[HSE06] Cu₃La₂PtY₂ (Pmm2), ordered Pmm2 structure with 75% unlike-atom pairs: density of states within about 0.4 eV of the Fermi energy = 0.686 states/eV per atom
[r2SCAN] HfMgRh₄Zn₂ (P4/mmm), ordered P4/mmm structure with 67% unlike-atom pairs: density of states within about 0.4 eV of the Fermi energy = 0.355 states/eV per atom, energy per atom referenced to the P4/mmm-ordered phase with 100% unlike pairs = 1.051 meV atom⁻¹